Q: What does RPBE//rev-vdW-DF2 give for the reaction Al(N(CH3)2)Cl2* → AlCl2* + N(CH3)2* on Al/Rh-terminated RhAl(110) (remark: this method puts whole depositions too far uphill)?
A: The reaction energy (each species adsorbed separately) is 0.38 eV.

Q: What does DFT-PBEsol give for rutile TiO2 with 1 Ti replaced by Al and 1 O by F in a supercell of 8 formula units (lowest arrangement found, (110) film clamped to the lattice of MoO2, space group P1, the ideal rutile cell's axes a ≤ b) (remark: not checked against measurements; the cell is polar, so this may be a frozen ferroelectric's response; undoped rutile TiO2 comes out much too soft; includes local shifts around the defects)?
A: The ionic polarization from formal charges is 11.0 μC/cm².

Q: What does r2SCAN+rVV10 give for an N atom (in C8H24N4Zr; bonded to 2 C and Zr, and to Si of the surface) of reacted Zr(NMe2)4 (split into C6H18ClN3Zr (with Cl from the slab, with no bond to the surface) and C2H6N (on Si)) on Si(100)-(2×1), with one Cl on each dimer atom (coverage 0.85 per nm²) (remark: other products may be lower)?
A: The shortest bond length N-C is 1.47 Å, the longest bond length N-C is 1.48 Å, the bond length N-Zr is 2.67 Å, the bond length N-Si (to the surface) is 1.82 Å and the height above the adsorbate-free surface's top heavy atom is -0.2 Å.

Q: What does transition-state theory on r2SCAN+rVV10 give for the reaction MoOCl4 → MoOCl3* + Cl* at a full inhibitor layer of 3-hexyne (bound by hexyne → C6H9* + ½ H2; 3.3 per nm²), less one molecule per cell, on clean Mo(110) (1.54 nm² cell, gas at 10 Pa) (remark: not checked against measurements; an upper limit; other bonds change too; with estimated vibrations)?
A: The log10 of the net rate per site in s⁻¹, ignoring competing reactions (250 °C) is 4.2, the log10 of the net rate per site in s⁻¹, ignoring competing reactions (400 °C) is 4.1 and the log10 of the net rate per site in s⁻¹, ignoring competing reactions (550 °C) is 4.1.

Task: estimate the harmonic transition-state theory on optB88-vdW//rev-vdW-DF2 result for Si2H6(ads) → 2 SiH3(ads) on Ru(0001) with 11.8 preadsorbed Si atoms per nm² (1.02 nm² cell) (remark: the same calculation in rev-vdW-DF2 missed its lab check on clean surfaces' barriers; the layer has a lower arrangement that the search missed; a lower path, on which other bonds change too, may exist).
Answer: log10 of the forward rate constant in s⁻¹ (200 °C) 3.0, log10 of the forward rate constant in s⁻¹ (300 °C) 4.5, log10 of the forward rate constant in s⁻¹ (400 °C) 5.5 and log10 of the reaction probability per collision from the gas (300 °C) -7.0

Task: estimate the r2SCAN-D4/SMD//B3LYP-D4 result for Si–C bond cleavage in SiF3-CH(SiH3)2 (SiC or SiCO cluster model) via acid hydrolysis with H3O⁺ in water (3 further explicit waters, etchant at 1 mol/L, associative path) (remark: this method missed its lab check; the change with temperature is unreliable; probably too high, as the hydronium must stay beside the bond).
Answer: log10 of the Eyring rate per bond in s⁻¹ (80 °C, 1 mol/L of etchant) -14.7 and log10 of the Eyring rate per bond in s⁻¹ (160 °C, 1 mol/L of etchant) -11.7

Task: estimate the r2SCAN+rVV10 result for the reaction Mo(cht)(CO)3 → C10H7MoO3* + H* (by C-H scission; Mo(cht)(CO)3 = tricarbonyl(cycloheptatriene)molybdenum) at a full inhibitor layer of acetic acid (bound by AcOH → C2H3O2* + ½ H2; 7.4 per nm²) on clean W(110) (1.48 nm² cell) (remark: not checked against measurements; from a constrained structure, not a true saddle; the inhibitors move aside, over an unknown barrier).
Answer: transition-state energy (relative to the separated reactants) 6.60 eV, activation barrier (from the adsorbed state) 7.27 eV and shift of the transition-state energy by the inhibitor (inhibited less uninhibited surface, each at its best site) 12.71 eV

Task: estimate the LAK result for L12 ScPt3 (Pm-3m) (r2SCAN structure).
Answer: mean Fermi velocity 5.17 ×10⁵ m/s

Task: estimate the r2SCAN+rVV10 result for an unsupported 8-cation-layer slab model of the (110) surface of cubic fluorite CeO2 (Fm-3m) (with 4 HF taken up on each face per 42 Å² cell) (remark: not checked against measurements).
Answer: surface stress along the cell's 5.43 Å edge (positive if tensile) 0.08 N/m, surface stress perpendicular to the cell's 5.43 Å edge (positive if tensile) -0.52 N/m and magnitude of the shear surface stress along the cell's 5.43 Å edge 0.05 N/m

Task: estimate the HSE06 on r2SCAN geometries result for an O vacancy holding one H (charge 0; as H on metal; the missing O was bonded to 1 Ga and 3 Zn; nearest metals Ga at 1.9 Å, Zn at 2.4 Å, Zn at 2.6 Å, Ga at 2.8 Å and Zn at 2.9 Å) in non-crystalline Ga-Zn oxide of metal composition Ga:Zn = 1:1 (remark: not checked against measurements; a learned potential made the glass; this form is never the stable one in HSE06).
Answer: standard deviation of the whole ESR pattern from In, Ga and H hyperfine splittings 2.4 mT, standard deviation of the whole ESR pattern from In, Ga and H hyperfine splittings (without the nucleus that adds most) 1.0 mT and participation ratio of the spin (as a share of a cell of about 160 atoms) 0.045

Task: estimate the r2SCAN+rVV10 on rev-vdW-DF2 geometries result for an ordered monolayer of the thiol C2H6S (R-SH → RS* + ½ H2, R = ethyl) on clean Ag(111) (3.97 molecules per nm², 2 per cell) (remark: not checked against measurements).
Answer: work function of the uncoated surface 4.55 eV

Task: estimate the RPBE//rev-vdW-DF2 result for Ir(111) with adsorbed ZnCl2 (remark: the same calculation in rev-vdW-DF2 missed its lab check).
Answer: adsorption energy (negative if bound) -0.56 eV and formation energy (against Zn(s), HCl(g) and H2(g)) -1.62 eV

Task: estimate the DFT-r2SCAN result for a freestanding 1.17 nm (010) film of NiSi (Pnma) (7 atomic layers, with 3.5 O atoms/nm² adsorbed in an ordered layer on the top face).
Answer: height of O above the film's highest atom 0.97 Å and shortest distance from adsorbed O to Si 1.71 Å

Task: estimate the harmonic transition-state theory on RPBE//rev-vdW-DF2 result for the reaction Ru(EtCp)* → Ru* + (EtCp)* on Al-terminated RuAl(100) (remark: no saddle, and the path may rise further).
Answer: log10 of the forward rate constant in s⁻¹ (200 °C) -4.3, log10 of the forward rate constant in s⁻¹ (300 °C) -1.3, log10 of the forward rate constant in s⁻¹ (400 °C) 0.9 and log10 of the backward rate constant in s⁻¹ (300 °C, per site at unit coverages) 10.6

Q: What does r2SCAN+rVV10 give for a surface Zn atom (bonded to 4 O; 1.4 Å below the adsorbate-free surface's top heavy atom) beside reacted SiH2I2 (split into H2ISi (on O) and I (on Zn)) on bare a-InGaZnO4 (coverage 0.86 per nm²) (remark: one small patch, and a learned potential made the glass; other products may be lower)?
A: The shortest bond length Zn-O is 1.87 Å and the longest bond length Zn-O is 2.24 Å.

Q: What does DFT-r2SCAN give for an O atom (bonded to 3 Ga; to 2 Ga without the defect; 3.65 Å from the defect) at interstitial H (charge -1; as a hydroxyl; nearest metals Ga at 2.5 Å, Ga at 2.5 Å, Ga at 2.6 Å, Ga at 2.7 Å and Ga at 2.7 Å) in amorphous Ga2O3 (remark: not checked against measurements; a learned potential made the glass; metals trap two of the electrons, and in HSE06 such forms are almost never as stable as charge +1; includes a lasting rearrangement of the glass; without the cell's charged background, about 0.2 eV higher per unit of positive charge; with the core hole its sign may differ)?
A: The initial-state O 1s binding-energy shift (relative to its element's mean in the defect-free film) is 0.04 eV and the initial-state O 1s binding-energy shift (relative to the same atom without the defect) is 0.77 eV.

Task: estimate the r2SCAN+rVV10 on r2SCAN geometries result for interstitial In in amorphous SiOCN containing 11% H (charge +1, Fermi level at mid-gap, mean over cells' lowest sites) (remark: not checked against measurements; the glass is a bond-switching model).
Answer: solution energy (against bulk In) 0.69 eV and solution energy (against a free In atom) -1.95 eV

Q: What does DFT-r2SCAN give for the H_i-O_i complex in β-Si3N4 (net spin 1 μB at charge 0 and 0 μB at charge -1, in a metastable form at charge -1) (remark: one charge is never the lowest (negative U); such energies were too low in their lab check)?
A: The vertical emission energy if radiative (electron capture at charge 0) is 2.84 eV and the vertical photoionization energy (hole release from charge 0) is 2.15 eV.

Q: What does HSE06 on r2SCAN+rVV10 geometries give for layered hexagonal (held flat) ZnO with uncompensated vacancies on 2.08% of the O sites (stress-free, Zn48O47 cell) (remark: not checked against measurements)?
A: The highest filled level relative to the wurtzite phase's (aligned at the anions) is 0.57 eV and the lowest empty level relative to the wurtzite phase's (aligned at the anions) is 0.13 eV.

Q: What does transition-state theory on PBEsol with r2SCAN+rVV10's prefactor give for a stepped Cu(100) surface with a single Pt adatom at a close-packed step (remark: the same calculation in r2SCAN+rVV10 missed its lab check on barriers)?
A: The rate per path of descending the step by a hop (25 °C) is 4.1e-15 s⁻¹, the rate per path of descending the step by a hop (100 °C) is 1e-09 s⁻¹, the rate per path of descending the step by a hop (250 °C) is 0.0014 s⁻¹ and the rate per path of descending the step by a hop (400 °C) is 3.5 s⁻¹.

Task: estimate the HSE06 ΔSCF on r2SCAN+rVV10 geometries result for a Si atom (bonded to 3 H and N; one of 3 alike) of intact adsorbed trisilylamine on dehydrated amorphous SiO2 with strained, exposed Si sites and 1.4 free OH/nm² (coverage 0.69 per nm²) (remark: its lab check passed, but had no case like this; one small patch, and a learned potential made the glass; the surface is metastable, as it has a lower form; at best metastable, as a reacted form is lower).
Answer: core-level Si 2p3/2 binding energy (from the vacuum level of the adsorbate-free surface, calibrated to one measured line) 107.83 eV and core-level Si 2p3/2 binding-energy shift (relative to the substrate's own line) -1.02 eV

Q: What does LAK give for BiReO4 (Cmcm) (r2SCAN structure, axes a < c < b)?
A: The mean Fermi velocity is 6.54 ×10⁵ m/s.

Q: What does r2SCAN+rVV10 give for yttrium- and fluorine-doped TiO2 of the α-PbO2 type (1 Y in place of titanium and 1 F in place of oxygen in 16 formula units) (lowest arrangement found, stress-free, space group P1) (remark: not checked against measurements; the α-PbO2-type cell's phonons weren't tested)?
A: The mean bond length of Ti is 1.939 Å, the effective coordination number of Ti is 5.4, the mean bond length of Y is 2.185 Å and the effective coordination number of Y is 5.9.

Task: estimate the ωB97M-V//ωB97X-D3(BJ) result for the gas-phase dissociation SnH3Ph → SnH2Ph + H (remark: not checked against measurements).
Answer: bond dissociation energy at 0 K 3.18 eV